{"formula": "hexagonal wurtzite Al0.67Sc0.33N(0001) slab between the Ti-terminated (111) surfaces of two TiN electrodes shorted together", "case": "16 cation planes thick, ordered alloy with zigzag chains of the rarer cation, rock-salt TiN strained to fit the film, abrupt single-domain model", "xc": "r2SCAN+rVV10", "remark": "this method missed its lab check; the electrode is strained by up to 5.6%; includes any change in the interface's bonding", "ΔφBn on switching P from pointing toward the electrode to pointing away from it [eV]": -1.12, "Φn(P away from electrode) − Φn(P toward electrode), scaled to a thick film [eV]": -1.07, "effective screening length λ_eff [Å]": -0.044}
{"formula": "wurtzite AlN(0001) capacitor with short-circuited Pt(111) electrodes", "case": "16 cation planes thick, fcc Pt strained to fit the film, abrupt single-domain model", "xc": "LDA on r2SCAN+rVV10 geometries", "remark": "the same calculation in r2SCAN+rVV10 missed its lab check; an electrode reconstructed; includes any change in the interface's bonding", "ΔφBn on switching P from pointing toward the electrode to pointing away from it [eV]": 0.05}
{"formula": "a shorted capacitor of polar (Pca21) Hf0.5Zr0.5O2 (111) between Ru(0001) electrodes", "case": "6 cation planes thick, ordered alloy, hcp Ru strained to fit the film, abrupt single-domain model, polarization counted from cubic fluorite, with Y in place of all the outermost cations and 1/2 O removed for each outermost cation at its top interface, at the bottom electrode", "xc": "RPBE on r2SCAN+rVV10 geometries", "remark": "the same calculation in r2SCAN+rVV10 missed its lab check; includes any change in the interface's bonding", "ΔφBn on switching P from pointing toward the electrode to pointing away from it [eV]": -0.20}
{"formula": "hexagonal wurtzite Al0.67Sc0.33N(0001) slab between the Rh-terminated (001) surfaces of two RhAl electrodes shorted together", "case": "8 cation planes thick, ordered alloy with zigzag chains of the rarer cation, CsCl-type RhAl strained to fit the film, abrupt single-domain model", "xc": "RPBE on r2SCAN+rVV10 geometries", "remark": "the same calculation in r2SCAN+rVV10 missed its lab check; the electrode is strained by up to 5.3%; includes any change in the interface's bonding", "ΔφBn on switching P from pointing toward the electrode to pointing away from it [eV]": 0.87}
{"formula": "hexagonal wurtzite AlN(0001) slab between the Ta-terminated (111) surfaces of two TaC electrodes shorted together", "case": "8 cation planes thick, rock-salt TaC strained to fit the film, abrupt single-domain model", "xc": "r2SCAN+rVV10", "remark": "this method missed its lab check; includes any change in the interface's bonding", "ΔφBn on switching P from pointing toward the electrode to pointing away from it [eV]": 0.88, "Φn(P away from electrode) − Φn(P toward electrode), scaled to a thick film [eV]": 0.91, "effective screening length λ_eff [Å]": 0.030}
{"formula": "shorted FeCAP made of (001)-oriented Pca21 ZrO2 and V(110) electrodes", "case": "8 cation planes thick, bcc V strained to fit the film, abrupt single-domain model, polarization counted from cubic fluorite", "xc": "spin-polarized r2SCAN+rVV10 on geometries relaxed without spin", "remark": "the same calculation in r2SCAN+rVV10 missed its lab check; a band edge is near the Fermi level in r2SCAN+rVV10, so carriers may spill into the film; includes any change in the interface's bonding", "ΔφBn on switching P from pointing toward the electrode to pointing away from it [eV]": 0.63}
{"formula": "capacitor stack at 0 V (film: wurtzite Al0.75Sc0.25N (0001), both electrodes: B-terminated ZrB2 (0001))", "case": "8 cation planes thick, ordered alloy with zigzag chains of the rarer cation, AlB2-type ZrB2 strained to fit the film, abrupt single-domain model", "xc": "PBEsol on r2SCAN+rVV10 geometries", "remark": "the same calculation in r2SCAN+rVV10 missed its lab check; includes any change in the interface's bonding", "ΔφBn on switching P from pointing toward the electrode to pointing away from it [eV]": -1.11}
{"formula": "a shorted capacitor of polar (Pca21) HfO2 (111) between N-ended VN(111) electrodes", "case": "6 cation planes thick, rock-salt VN strained to fit the film, abrupt single-domain model, polarization counted from cubic fluorite", "xc": "spin-polarized r2SCAN+rVV10 on geometries relaxed without spin", "remark": "the same calculation in r2SCAN+rVV10 missed its lab check; the electrode is strained by up to 7.3%; an electrode reconstructed; sensitive to the k-mesh; sensitive to spin; includes any change in the interface's bonding", "ΔφBn on switching P from pointing toward the electrode to pointing away from it [eV]": -0.13}
{"formula": "a shorted capacitor of polar (Pca21) Hf0.5Zr0.5O2 (001) between Ti-ended TiN(111) electrodes", "case": "8 cation planes thick, ordered alloy, rock-salt TiN strained to fit the film, abrupt single-domain model, polarization counted from cubic fluorite, with 1/6 O removed for each outermost cation at its top interface, at the top electrode", "xc": "RPBE on r2SCAN+rVV10 geometries", "remark": "the same calculation in r2SCAN+rVV10 missed its lab check; a band edge is near the Fermi level in r2SCAN+rVV10, so carriers may spill into the film; includes any change in the interface's bonding", "ΔφBn on switching P from pointing toward the electrode to pointing away from it [eV]": 0.45}
{"formula": "a shorted capacitor of wurtzite AlN (0001) between VN(001) electrodes", "case": "8 cation planes thick, rock-salt VN strained to fit the film, abrupt single-domain model", "xc": "PBEsol on r2SCAN+rVV10 geometries", "remark": "the same calculation in r2SCAN+rVV10 missed its lab check; the electrode is strained by up to 7.3%; an electrode reconstructed; sensitive to spin; includes any change in the interface's bonding", "ΔφBn on switching P from pointing toward the electrode to pointing away from it [eV]": -0.13}
{"formula": "Pt(001)/P4mm-PbTiO3(001)/Pt(001) junction in short circuit", "case": "9 cation planes thick, ending in PbO, fcc Pt strained to fit the film, abrupt single-domain model", "xc": "PBEsol on r2SCAN+rVV10 geometries", "remark": "the same calculation in r2SCAN+rVV10 missed its lab check; the film is so thin that its interfaces distort its middle; includes any change in the interface's bonding", "ΔφBn on switching P from pointing toward the electrode to pointing away from it [eV]": 0.24}
{"formula": "tetragonal (P4mm) BaTiO3(001) sandwiched between SrO-terminated SrRuO3(001) electrodes under short-circuit conditions", "case": "17 cation planes thick, ending in TiO2, cubic perovskite SrRuO3 strained to fit the film, abrupt single-domain model", "xc": "spin-polarized r2SCAN+rVV10 on geometries relaxed without spin", "remark": "the same calculation in r2SCAN+rVV10 missed its lab check; includes any change in the interface's bonding", "ΔφBn on switching P from pointing toward the electrode to pointing away from it [eV]": 0.72}